DFT results

Calculations on aqueous [Sr(C6H5O2)(H2O)7]⁺ (square antiprismatic, singlet, ligand bound by 1 phenolic O, protonated at phenolic O; ligand, in any protonation state: catecholate) with B3LYP-D4/C-PCM with 12 explicit outer waters yield a mean bond length from Sr to the ligand's phenolic O of 2.591 Å, a mean bond length from Sr to water of 2.679 Å, a number of hydrogen bonds donated to the outer waters of 12 and a number of hydrogen bonds accepted from the outer waters of 8.